Simulation summary

[DFT-r2SCAN] FeCoAlB2 in Amm2: Vzz(Al) = -0.84 ×10²¹ V/m², EFG asymmetry (Al) = 0.49, magnitude of the Al quadrupole coupling constant = 2.97 MHz, highest Al NQR frequency = 0.853 MHz